DFT results

CoNiCu [P3m1] / DFT (PBEsol) / average DOS within approximately ±0.2 eV of the Fermi level 1.057 states/eV per atom / average band velocity magnitude at EF 3.019 10⁵ m/s / spin polarisation of the electronic states near the Fermi level -67.35 % / maximum local spin moment 1.585 μB
SeSnTi [P3m1] / DFT (PBE) / average DOS within approximately ±0.2 eV of the Fermi level 0.596 states/eV per atom / average band velocity magnitude at EF 4.122 10⁵ m/s
SeTeV [P-3m1], sheet, 1 monolayer / DFT-LDA / average DOS within approximately ±0.2 eV of the Fermi level 0.409 states/eV per atom / spin polarisation of the electronic states near the Fermi level -14.85 % / maximum local spin moment 1.095 μB
Au3CuSn4 [C2/m] / DFT (PBEsol) / average DOS within approximately ±0.2 eV of the Fermi level 0.329 states/eV per atom
AuCuSb2, (10-10) film, approximately 11 Å thick / DFT (PBEsol) (remark: doubtful) / average DOS within approximately ±0.2 eV of the Fermi level 0.316 states/eV per atom
Ge2Ta(0001) [P6222], 11.2 Å slab / DFT (PBE) / average DOS within approximately ±0.2 eV of the Fermi level 0.711 states/eV per atom
1T-CrTe2 / rev-vdW-DF2 / average DOS within approximately ±0.2 eV of the Fermi level 0.508 states/eV per atom / average band velocity magnitude at EF 5.193 10⁵ m/s / spin polarisation of the electronic states near the Fermi level 48.55 % / maximum local spin moment 2.663 μB
NbPdS6Ta [Cm], sheet, 2-layer / optB88-vdW / average DOS within approximately ±0.2 eV of the Fermi level 0.162 states/eV per atom
CrB-type SiZr(010), 19.8 Å slab / DFT-LDA / average DOS within approximately ±0.2 eV of the Fermi level 0.584 states/eV per atom
CNZr2(110) [P4/mmm], 6.9 Å slab / DFT (PBEsol) (remark: doubtful) / average DOS within approximately ±0.2 eV of the Fermi level 0.285 states/eV per atom
Li2RuSb2(010) [Cmcm], 14.0 Å slab / DFT-LDA / average DOS within approximately ±0.2 eV of the Fermi level 0.411 states/eV per atom
CdNiSb4(001) [P21/c], 13.3 Å slab / DFT (PBE) (remark: doubtful) / average DOS within approximately ±0.2 eV of the Fermi level 0.385 states/eV per atom